DFT results

Within SG4, a neutral Al vacancy (VAl) in hexagonal AlTi2 in P-62m (36-atom cell) is found to have a density of states within about 0.4 eV of the Fermi level of 0.988 states/eV per atom.
monoclinic Pd3Cu3TiY in Pm was studied in LDA (remark: doubtful: it includes the strain energy of another functional's geometry), where its energy of mixing from YTiPd6 and YTiCu6 in the Pmm2 structure equals -30.02 meV/atom.